crystal	case	method	remark	electron affinity χ [eV]
Ge1 S4 Sb2	2D form	HSE06	doubtful	4.8
Mo1 S2 Te2 W1	2D form, +4.8% equibiaxial in-plane strain	LDA	-	4.8
InGaS2	sheet	PBE+D3(BJ)	doubtful	4.4
Al1 Ga1 Te2	2D form, -1.6% equibiaxial in-plane strain	PBEsol	doubtful	3.6
PbO	sheet, on the lattice of SnO	HSE03	-	1.6
BSb	sheet	HSE06@PBE	-	4.0
Ga2 S1 Se1	2D form	PBE	doubtful	3.9
InGa5Te5Se	sheet, +2.25% biaxial strain in its plane	RPBE	doubtful	4.1
Mo1 O6 W1	2D form	PBE	doubtful	6.9
Br1 N1 Sn2	2D form	r2SCAN	-	4.7
Ge1 Se1	2D form, +3% equibiaxial in-plane strain	RPBE	doubtful: it relaxed to a cell whose proportions differ from the given one's by over 8%	3.4
Pt1 S1 Se1	2D form, +2% equibiaxial in-plane strain	PW91	doubtful	5.0